Simulation summary

Calculations on a 2D sheet of hexagonal ordered AlSe0.5S0.5 (No. 186) (1 layer) with r²SCAN+rVV10 yield an electron affinity χ of 3.9 eV.

Calculations on monoclinic ReMoS4 (No. 12) with PBE+D3(BJ) yield an average interlayer distance d of 6.019 angstrom.

Calculations on trigonal ordered MoS1.25Se0.75 (No. 156) with GFN1-xTB (tight binding) (remark: doubtful: it relaxed to a cell whose proportions differ from the given one's by over 8%) yield a calculated largest spacing between adjacent energy levels near the Fermi level of 0.296 eV and a calculated occupied-unoccupied gap of 0.296 eV.

With DFT (LDA), we obtain for FeNiSi4 (R-3m) an atomic volume of 12 Å3/atom.